r2SCAN+rVV10 gives Hf(NEt2)4 adsorbed on amorphous SiO2 with 4.1 OH per nm² (coverage 0.34 per nm², intact) (remark: one small patch, and a learned potential made the glass; the surface is metastable, as it has a lower form; at best metastable, as a reacted form is lower in r2SCAN+rVV10) a surface deformation energy of 0.37 eV, an adsorbate distortion energy of 0.46 eV, an interaction energy between the distorted adsorbate and distorted surface of -2.20 eV and a change in nonlocal dispersion energy on adsorption of -0.80 eV.